Formula & Symmetry & Theory & Remark & Energy of mixing from NaSr2InBr6 and NaSr2InI6 in the R3 structure [meV/atom] \\
\hline
InSr$_{2}$NaI$_{2}$Br$_{4}$ & P1, #1 & PBEsol+D3 & doubtful: it includes the strain energy of another functional's geometry & 3.712 \\